amorphous In-Ga-Zn oxide (In:Ga:Zn = 5:1:6), In atom (neighbours O at 2.05, 2.06, 2.07 and 2.10 Å; nearest metal Ga at 3.16 Å; 2.16 Å from the defect) at an O vacancy (charge +1; the missing O was bonded to 2 In and 2 Zn; nearest metals In at 2.0 Å, Zn at 2.1 Å, In at 2.2 Å, Zn at 2.6 Å and Ga at 3.6 Å) | r2SCAN (remark: a learned potential made the glass; this form is never the stable one in HSE06) | site-projected s spin magnetisation (PAW sphere): 0.009 electrons | p-projected spin density integrated over the atomic PAW sphere: 0.004 electrons | d spin density integrated over the atom's PAW sphere: 0.004 electrons
amorphous In-Ga-Zn-O (In:Ga:Zn = 2:3:1), O atom (neighbours Ga at 2.01 Å (which has 5 O), Ga at 2.02 Å (5 O), In at 2.10 Å (4 O), In at 2.25 Å (5 O); 3.41 Å from the defect) at an O vacancy (charge +1; the missing O was bonded to 1 In, 1 Ga and 1 Zn; nearest metals Ga at 1.7 Å, Zn at 2.0 Å, In at 2.1 Å, In at 3.2 Å and Zn at 3.5 Å) | r2SCAN (remark: a learned potential made the glass; this form is never the stable one in HSE06) | site-projected s spin magnetisation (PAW sphere): 0.005 electrons | p-projected spin density integrated over the atomic PAW sphere: 0.048 electrons